Calculated properties

Q: What does r²SCAN give for cleavage along the (110) plane of cubic CeO2 (ceria) [Fm-3m, no. 225] (structure prototype: CaF2) (remark: this method missed its lab check; may depend on the slab's thickness; leaves out plastic flow and lattice trapping)?
A: The Griffith K_Ic for the least tough crack-front direction is 0.68 MPa m^0.5 and the highest mode-I Griffith critical stress intensity K_G among all crack-front directions is 0.73 MPa m^0.5.

Task: estimate the r²SCAN result for cleavage on the (111) plane of TiN [Fm-3m] (remark: this method missed its lab check; r2SCAN probably overstates the clean faces' magnetism; leaves out plastic flow and lattice trapping).
Answer: Griffith K_Ic for the least tough crack-front direction 1.70 MPa m^0.5 and highest mode-I Griffith critical stress intensity K_G among all crack-front directions 1.71 MPa m^0.5